Task: estimate the a tunnelling model on r²SCAN (VASP, relaxed, force limit: 0.01, spin orbit: False) result for In for Si in plane 2 (site 1, with 4 Si as neighbours) at a contact of amorphous Ti0.33Si0.67 on Si, sample 2.
Answer: log10 of the contact resistivity in Ω cm² -9.11

Q: What does a tunnelling model on HSE06+SOC give for As for Si in plane 4 (site 1, with 1 Ge and 3 Si as neighbours) at a contact of amorphous Ti0.33(Si,Ge)0.67 on Si0.5Ge0.5, sample 4?
A: The log10 of the contact resistivity in Ω cm² is -9.43.

Q: What does a tunnelling model on r²SCAN (VASP, relaxed) give for a-Mo0.33Si0.67/Si interface model 2 with Sb_Si in plane 4 (site 1, 4 Si in the first shell)?
A: The log10 of the contact resistivity in Ω cm² is -9.54.

Task: estimate the a tunnelling model on r²SCAN (VASP, relaxed) result for a-Ti0.33Si0.67/Si interface model 4 with As_Si in plane 4 (site 1, 4 Si in the first shell).
Answer: log10 of the contact resistivity in Ω cm² -9.54

Task: estimate the a tunnelling model on HSE06+SOC result for antimony incorporated on the silicon site surrounded by 2 Ti, 2 Ge and 2 Si (plane 1, site 2) in sample 4 of Si0.5Ge0.5 contacted with amorphous Ti0.33(Si,Ge)0.67.
Answer: log10 of the contact resistivity in Ω cm² -9.10

Q: What does a tunnelling model on r²SCAN (VASP, relaxed, spin orbit: False) give for the In dopant occupying Si site 3 in plane 2 of an amorphous Hf0.50Si0.50 contact to Si (1 Hf and 4 Si nearest neighbors, sample 4)?
A: The log10 of the contact resistivity in Ω cm² is -8.78.

Task: estimate the a tunnelling model on r²SCAN (VASP, relaxed) result for a-Hf0.50Si0.50/Si interface model 4 with Sn_Si in plane 4 (site 1, 4 Si in the first shell).
Answer: log10 of the contact resistivity in Ω cm² -9.33

Q: What does a tunnelling model on r²SCAN (our DFT code, unrelaxed, k points: 4) give for substitutional Ga on Ge site 3 (4 Ti, 2 Ge and 1 Si neighbors) in the amorphous Ti0.50(Si,Ge)0.50 contact film on Si0.5Ge0.5 (sample 4)?
A: The log10 of the contact resistivity in Ω cm² is -9.09.

Task: estimate the a tunnelling model on r²SCAN (VASP, relaxed, k points: 4, spin orbit: False) result for Sb for Si in plane 4 (site 1, with 4 Si as neighbours) at a contact of amorphous Ti0.50Si0.50 on Si, sample 11.
Answer: log10 of the contact resistivity in Ω cm² -9.45

Task: estimate the a tunnelling model on r²SCAN (VASP, relaxed) result for a-Ti0.33Si0.67/Si interface model 2 with Ga_Si in plane 3 (site 1, 4 Si in the first shell).
Answer: log10 of the contact resistivity in Ω cm² -9.33

Task: estimate the a tunnelling model on r²SCAN (VASP, relaxed) result for P for Si in plane 5 (site 1, with 4 Si as neighbours) at a contact of amorphous Ti0.50Si0.50 on Si, sample 14.
Answer: log10 of the contact resistivity in Ω cm² -9.57

Task: estimate the a tunnelling model on HSE06+SOC result for the Se dopant occupying Si site 3 in plane 1 of an amorphous Ti0.50Si0.50 contact to Si (4 Ti and 2 Si nearest neighbors, sample 14).
Answer: log10 of the contact resistivity in Ω cm² -9.18

Q: What does a tunnelling model on r²SCAN (VASP, relaxed) give for S for Ge in plane 1 (site 2, with 2 Ge and 2 Si as neighbours) at a contact of amorphous Ti0.50(Si,Ge)0.50 on Si0.5Ge0.5, sample 7?
A: The log10 of the contact resistivity in Ω cm² is -9.36.

Task: estimate the a tunnelling model on r²SCAN (VASP, relaxed, spin orbit: False) result for In for Si in plane 2 (site 4, with 1 Ni, 2 Ge and 2 Si as neighbours) at a contact of amorphous Ni0.50(Si,Ge)0.50 on Si0.5Ge0.5, sample 4.
Answer: log10 of the contact resistivity in Ω cm² -9.15

Q: What does a tunnelling model on r²SCAN (VASP, relaxed, force limit: 0.01, spin orbit: False) give for the Sn dopant occupying Si site 4 in plane 2 of an amorphous Ti0.50Si0.50 contact to Si (2 Ti and 4 Si nearest neighbors, sample 9)?
A: The log10 of the contact resistivity in Ω cm² is -9.26.

Task: estimate the a tunnelling model on HSE06+SOC result for Al_Ge at the a-Ti0.33(Si,Ge)0.67/Si0.5Ge0.5 interface (layer 3, site 4, neighbors: 1 Ti + 1 Ge + 3 Si, sample 4).
Answer: log10 of the contact resistivity in Ω cm² -9.17

Task: estimate the a tunnelling model on HSE06+SOC result for the S dopant occupying Si site 2 in plane 1 of an amorphous Ti0.33Si0.67 contact to Si (1 Ti and 4 Si nearest neighbors, sample 3).
Answer: log10 of the contact resistivity in Ω cm² -9.27

Task: estimate the a tunnelling model on HSE06+SOC result for the B-for-Si substitution in layer 3 of a-Ti0.62(Si,Ge)0.38/Si0.5Ge0.5 interface sample 1 (site 2, NN: 2 Ge + 2 Si).
Answer: log10 of the contact resistivity in Ω cm² -9.29

Q: What does a tunnelling model on r²SCAN (VASP, relaxed) give for the S dopant occupying Ge site 3 in plane 2 of an amorphous Ti0.50Ge0.50 contact to Ge (1 Ti and 4 Ge nearest neighbors, sample 1)?
A: The log10 of the contact resistivity in Ω cm² is -9.52.

Q: What does a tunnelling model on r²SCAN (VASP, relaxed, spin orbit: False) give for the B dopant occupying Si site 4 in plane 2 of an amorphous Hf0.50Si0.50 contact to Si (1 Hf and 4 Si nearest neighbors, sample 1)?
A: The log10 of the contact resistivity in Ω cm² is -9.13.

Task: estimate the a tunnelling model on r²SCAN (VASP, unrelaxed) result for the Se-doped a-Ti0.50(Si,Ge)0.50 contact on Si0.5Ge0.5 (wide sample 3, dopant on Ge site 5 in layer 1, coordination 3 Ti + 1 Ge + 1 Si).
Answer: log10 of the contact resistivity in Ω cm² -9.08

Task: estimate the a tunnelling model on r²SCAN (VASP, relaxed, k points: 6, spin orbit: False) result for a-Pt0.50Si0.50/Si interface model 1 with In_Si in plane 4 (site 1, 4 Si in the first shell).
Answer: log10 of the contact resistivity in Ω cm² -9.11

Task: estimate the a tunnelling model on r²SCAN (VASP, relaxed, k points: 4) result for a-Ti0.50Si0.50/Si interface model 26 with B_Si in plane 4 (site 1, 4 Si in the first shell).
Answer: log10 of the contact resistivity in Ω cm² -9.20

Q: What does a tunnelling model on r²SCAN (VASP, relaxed, force limit: 0.01) give for P for Ge in plane 3 (site 4, with 3 Ge and 1 Si as neighbours) at a contact of amorphous Ti0.50(Si,Ge)0.50 on Si0.5Ge0.5, sample 4?
A: The log10 of the contact resistivity in Ω cm² is -9.36.